{"formula": "Y4CSn2 (100) surface", "sg": "I4/mmm", "case": "film thickness 11.8 Å", "xc": "SevenNet-l3i5 (machine-learned potential)", "surface energy per unit area [J/m²]": 0.9}